r2SCAN gives Cs2Cl [#129] an electrical resistivity of a square nanowire 8 nm wide at room temperature (r2SCAN, with any SOC correction) of 41.9 μΩ·cm, a Drude momentum relaxation time of electrons at room temperature in r2SCAN, with any spin-orbit coupling correction included of 56.9 fs, a r2SCAN Ziman electron-phonon resistivity at 77 K, SOC-corrected where applicable of 4.64 μΩ·cm, a Drude plasma frequency from r2SCAN, SOC-corrected where applicable of 2.10 eV, a temperature coefficient of the phonon-limited resistivity at room temperature (r2SCAN, with any spin-orbit correction) of 0.337 % per K and a ratio of the largest to the smallest principal resistivity of 60.50. r2SCAN+rVV10 gives ordered In0.25Al0.75As [#160] (temperature: 300) a c-axis lattice thermal conductivity at room temperature from the Boltzmann transport equation with r2SCAN of 14.09 W/m·K. r2SCAN predicts that a (111)-oriented surface of Lu3HfPt4Sn4 [#215] has an E_surf of 1.4 J m-2. rev-vdW-DF2 gives Rh3InBi2 [P-6] a calculated energy gap of 0.0 eV. r2SCAN+rVV10 predicts that CdGa2GeAs4 [#31] has a D_calc of 5.47 g cm⁻³, a formation energy with respect to competing phases of 17 meV per atom and an atomization energy per atom of 3.23 eV atom⁻¹. r2SCAN predicts that Ag2Hg2AsI3 [#26] (non-spin-polarized) has a heat of formation of -0.2 eV atom⁻¹. r2SCAN predicts that MgTa3N4 [#194] has a heat of formation of -1.3 eV atom⁻¹. r2SCAN+rVV10 gives TlSbTe2 [#14] a magnetization M of 0.0 μ_B/atom.